formula & symmetry & system & method & remark & result \\
\hline
pristine W(110) & - & surface W atom (bonded to 10 W, and to Cl and Ti of the adsorbate; 0.1 Å above the adsorbate-free surface's top heavy atom; one of 2 alike) beside the adsorbed product of the step TiCl2* → TiCl* + Cl* (earlier: TiCl4 dissociates at its bond to Cl, then the fragment gives Cl to the face), adsorbed at a surface density of 0.88 × 10¹⁴ per cm² & RPBE ΔSCF on r²SCAN+rVV10 geometries & its lab check passed, but had no case like this; the product may have lower forms & binding energy of the W 4f7/2 photoemission line (zero at the Fermi level, calibrated using one measured line) 31.30 eV; W 4f7/2 relative binding energy (substrate line set to zero) -0.09 eV \\
bixbyite In2O3 & Ia-3 & Hf on In's site next to Mg on In's site, charge +1, spin 1/2, on the In site with 6 O at a mean 2.18 Å and the In site with 6 O at a mean 2.19 Å, about C1 symmetry, nucleus: Hf with 6 O at 2.04 to 2.18 Å, part of the defect, 4.98 Å from the atom with the most spin & hybrid DFT (HSE06) & - & spin density integrated over the atom's Voronoi cell 0.000 electrons \\
non-crystalline In-Zn oxide of metal composition In:Zn = 2:1 & - & O atom (neighbours Zn at 1.93 Å (which has 4 O), Zn at 2.07 Å (3 O), In at 2.16 Å (6 O), In at 2.41 Å (6 O); 3.54 Å from the defect) at an O vacancy (charge 0; the missing O was bonded to 1 In and 2 Zn; nearest metals Zn at 1.7 Å, In at 1.8 Å, Zn at 2.4 Å, In at 3.5 Å and In at 3.5 Å), broadening of 1 eV, energy axis shifted so the ZnO peak matches experiment & r²SCAN with a full core hole & not checked against measurements; a learned potential made the glass; includes a lasting rearrangement of the glass & σ$_{peak}$ (O K-edge absorption, 1st of 4 peaks) 1.20 Mb; O K-edge XANES peak height (absolute cross section, 2nd of 4 peaks) 0.54 Mb; σ$_{peak}$ (O K-edge XAS, peak 3 of 4) 0.54 Mb; cross section at the 4th of 4 maxima in the O K-edge XANES 0.49 Mb \\
otherwise clean InAs(110) & - & reaction PH2* → PH* + H* (decomposition of an adsorbed fragment; the group's H moves to a surface As atom that is three or more bonds from its site) at two bonded surface atoms (In-PH2 and As-H), 1.57 nm² cell & ωB97M-V//r²SCAN+rVV10 & not checked against measurements; the surface rearranged as it relaxed & reaction energy (ΔE$_{rxn}$) 1.38 eV \\
α-cristobalite SiO2(101) with 4.9 single silanols per nm² & - & band of the wag of NH2 bonded to Hf (one mode per cell) at the reacting site after the step O-HfI3* + NH3 → O-HfI2(NH2)* + HI (earlier: HfI4 binds at O-H and loses I as HI), 1.6 nm² cell & DFT (PBEsol) & such values missed their lab check in r2SCAN+rVV10; another conformer than in r2SCAN+rVV10; the product may have lower forms; less sure, as it couples to atoms that were held & ν̃_harm 524 cm-1 \\
third intermediate (INT3) of Si–Ge bond cleavage by the F⁻ anion in water, SiH$_2$(GeH$_3$)–GeH$_3$ SiGe model cluster & - & 4 further explicit waters, etchant at 1 mol/L, associative path; at this point: with the bond broken and a new group on the center & B3LYP-D4/C-PCM & - & Si-Ge bond distance (bond to the leaving group) 4.478 Å \\
solid Cr(C6H5F)(CO)3 (C6H5F has SMILES Fc1ccccc1) & - & molecular crystal, space group P21/c, Z = 4 in the primitive cell & rev-vdW-DF2 & this method missed its lab check on differences between like compounds; melting and decomposition are ignored; this method overstates metal-organics' vapor pressures, on average over tenfold; this functional's sublimation energies depend on the pseudopotentials & log10 vapour pressure (Pa) at 25 °C -0.3; log10 vapour pressure (Pa) at 75 °C 2.0; log10 vapour pressure (Pa) at 125 °C 3.7; sublimation point at 1 Torr 351 K \\
beta-silicon nitride & - & Pb$_{Si}$, charge -1, spin 1/2, about Cs symmetry, nucleus: Si with 4 N at 1.65 to 1.76 Å, 3.04 Å from the atom with the most spin, mean of 2 alike & PBEsol on HSE06 geometries & this charge is never the stable one; the isotropic part lacks core polarization & Fermi-contact hyperfine coupling a for silicon-29 6.35 MHz; ²⁹Si anisotropic HFCC A$_{aniso}$ (A∥ = A$_{iso}$ + 2A_aniso) -0.78 MHz \\
F adsorbed on clean Ru(10-10), coverage 6.5 nm⁻² & - & reaction F(g) → F(surface), A = 0.92 nm² per surface cell & RPBE//r²SCAN+rVV10 & r2SCAN+rVV10 missed its lab check; its electronic state is in doubt; r2SCAN+rVV10's magnetism here may be an artefact & integral reaction energy at this coverage, averaged from zero coverage -3.90 eV \\
amorphous Ga2O3 & - & Ga atom (bonded to 4 O; 2.91 Å from the defect) at interstitial H (charge -1; as a hydroxyl; nearest metals Ga at 2.5 Å, Ga at 2.5 Å, Ga at 2.8 Å, Ga at 2.9 Å and Ga at 3.1 Å) & DFT (r2SCAN) & not checked against measurements; a learned potential made the glass; metals trap two of the electrons; without the cell's charged background, about 0.2 eV higher per unit of positive charge; with the core hole its sign may differ & Ga 1s binding energy shift in the initial-state approximation, relative to the Ga mean in the pristine film -0.28 eV; ΔE$_B$(Ga 1s, initial state) with respect to the same site in the defect-free cell -0.11 eV \\
(111) surface of iridium with 25% of its fcc hollows occupied by oxygen in a 2×2 superstructure & - & C atom (in CO; bonded to O, and to O of the surface) of reacted Cr(CO)6 (split into C4CrO4 (on Ir), CO2 (with O from the slab, with no bond to the surface) and CO (on Ir)), adsorbed at a surface density of 0.98 × 10¹⁴ per cm² & RPBE ΔSCF on r²SCAN+rVV10 geometries & not checked against measurements; other products may be lower & C 1s BE shift (adsorbate-free surface WF added, ref. C bound to O and Cr in Cr(CO)$_6$ gas) 0.96 eV \\
C-type yttria & - & Co$_{Y}$, charge -2, spin 1, on the Y site with 6 O at a mean 2.28 Å, about C1 symmetry, nucleus: O with 1 Co at 2.09 Å and 3 Y at 2.22 to 2.29 Å, 2.09 Å from the atom with the most spin & r²SCAN on HSE06 geometries & in a test radical the isotropic part was over 25% off the all-electron value & isotropic ¹⁷O hyperfine constant A$_{iso}$ -9.86 MHz; axial component of the ¹⁷O hyperfine tensor, (A∥ − A$_{iso}$)/2 -2.04 MHz \\
tetragonal rutile stannic oxide & - & Co$_{Sn}$, overall spin moment 2 μB when the defect charge is +1, 1 μB when it is 0 & hybrid DFT (HSE06) & the spin is unsure & (0/+) CTL above the VBM 0.14 eV; (0/+) CTL below the CBM 2.72 eV \\
Zn at the coincidence boundary between Rh (111) and TiN (001) & - & A = 1.00 nm² per solute, coincidence lattice of 16:11 surface meshes, azimuthal rotation 4.3°, TiN strained by 2.4% and -0.8% & DFT (r2SCAN) & not checked against measurements; an idealized interface, with no sites tried inside the TiN & min E$_{seg}$ vs. substitutional solute in bulk Rh (E$_{seg}$ < 0: segregation favored) -0.20 eV \\
AlInP$_2$ & P-4m2 & Sc$_{Al}$, growth conditions chosen to minimise the dopant's formation energy, chemical potentials of -3.39 eV (Sc) and -1.49 eV (Al) referenced to the elements & r²SCAN with HSE06 band edges & the defect may not keep this charge in a larger cell; not checked against measurements & formation energy E$_f$ of the defect with charge -2 for a Fermi level at the top of the valence band 6.58 eV \\
gas-phase protolysis MoH(CH3O)Cp2 + CH3OH → Mo(CH3O)2Cp2 + H2 & - & - & ωB97M-V//ωB97X-D3(BJ) & - & Eckart tunneling coefficient of the highest-lying transition state at 100 °C 3.2; Eckart tunneling coefficient of the highest-lying transition state at 200 °C 1.9; Eckart tunneling coefficient of the highest-lying transition state at 300 °C 1.5; Eckart tunneling coefficient of the highest-lying transition state at 400 °C 1.4 \\
non-crystalline Ga-Zn oxide of metal composition Ga:Zn = 1:2 & - & O atom (neighbours Zn at 1.92 Å (which has 4 O), Zn at 1.93 Å (4 O), Zn at 2.02 Å (3 O), Zn at 2.06 Å (5 O); 3.53 Å from the defect) at an O vacancy (charge 0; the missing O was bonded to 1 Ga and 3 Zn; nearest metals Zn at 1.7 Å, Zn at 1.8 Å, Zn at 1.9 Å, Ga at 3.0 Å and Zn at 3.2 Å), broadening of 1 eV, energy axis shifted so the ZnO peak matches experiment & r²SCAN with a full core hole & such values missed their lab check; a learned potential made the glass; includes a lasting rearrangement of the glass & photon energy at which the O K-edge absorption cross section first reaches 0.25 Mb 531.85 eV; intensity-weighted mean energy of the O K-edge absorption (528–548 eV) 538.67 eV; oxygen K-edge absorption peak energy (1st of 2 peaks) 537.3 eV; photon energy of O K-edge absorption peak 2 of 2 545.8 eV \\
interstitial O in amorphous InGaZnO$_4$ (cooling rate of 270 × 10¹² K/s) & - & site adopting a peroxide structure at charge 0, where one O sits 1.98 and 2.12 Å from two Ga and the other 2.09 and 2.22 Å from two In & hybrid DFT (HSE06) & a learned potential made the glass; not checked against measurements, and a related check on crystals missed; a single hole may be bound too weakly; one site in one model; includes a lasting rearrangement of the glass; a lower form of another sort isn't counted & (2−/−) CTL below the CBM 1.91 eV; (2−/−) CTL above the VBM 0.42 eV \\
interstitial H at the (110) twin boundary in monoclinic HfO2 & - & most stable interstitial site, charge +1, one solute atom per 1.15 nm² & DFT (r2SCAN) & not checked against measurements; no finite-size charge correction & interstitial segregation energy with respect to bulk HfO$_2$ (negative if segregation is exothermic) -0.25 eV \\
SiO2 on the polar faces of Al0.25Ga0.75N & - & Ga atom (bonded to 4 N at 1.95 to 1.97 Å; 3.5 Å from the defect's centre; 3.9 Å into the Al0.25Ga0.75N from the interface at the N face (000-1) of Al0.25Ga0.75N) at interstitial H (charge +1; 5.1 Å into the Al0.25Ga0.75N from the interface at the N face (000-1) of Al0.25Ga0.75N) in a stack & HSE06 ΔSCF & atoms' shifts narrowly missed their lab check; one small model of the interface & E$_B$(Ga 2p, with defect) − E$_B$(Ga 2p, same atom without defect) 0.31 eV \\
Zn$_2$SnO$_4$ (P$_{4122}$) with a 6.25% Si fraction on the Sn sublattice (7.7×10²⁰ cm⁻³) & - & periodically doped with neutral impurities, r2SCAN cell parameters from before doping, excluding SOC & TASK on r²SCAN geometries & not checked against measurements; other states lie between the host-like edges & theoretical lowest unoccupied minus highest occupied band energy in the doped supercell over the k-point set 2.826 eV \\
Tc-doped 2H-WSe$_2$ (P63/mmc) with 4.17% of W sites substituted (6.7×10²⁰ cm⁻³) & - & 3D bulk layered phase, charge-neutral ordered dopants, undoped r2SCAN+rVV10 cell, mm2 dopant site, no spin-orbit & LAK on r²SCAN+rVV10 geometries & not checked against measurements; another form is close in energy, and other methods may prefer it & energy of the conduction valley at 0.25 along K→H above the CBM, undoped host 0.263 eV; variation with doping of E$_c$ − E$_{CBM}$ for the valley at 0.25 of the way from K to H 0.017 eV; undoped-host depth of the valence-band extremum at K below the valence-band edge 0.222 eV; Δ(E$_{VBM}$ − E_K) of the valence valley at K on doping -0.016 eV \\
wurtzite cadmium selenide & P6$_3$mc & Pb$_{Cd}$, growth conditions chosen to minimise the dopant's formation energy, chemical potentials of -1.33 eV (Pb) and -1.45 eV (Cd) referenced to the elements & r²SCAN+rVV10 with HSE06 band edges & not checked against measurements & formation energy E$_f$ of the defect with charge +2 for a Fermi level at the top of the valence band 0.06 eV; formation energy E$_f$ of the defect with charge +1 for a Fermi level at the top of the valence band 0.21 eV; formation energy E$_f$ of the defect with charge 0 for a Fermi level at the top of the valence band 0.86 eV; formation energy with the Fermi level at midgap 0.86 eV \\
SiH$_4$ on Si-precovered (13.7 nm⁻²), Si-terminated NbSi$_2$(10-12) & - & lateral cell area: 1.53 nm² & r²SCAN+rVV10//rev-vdW-DF2 & the same calculation in rev-vdW-DF2 missed its lab check on clean surfaces; the layer has a lower arrangement that the search missed & adsorption energy E$_{ads}$ (negative = bound) -0.27 eV \\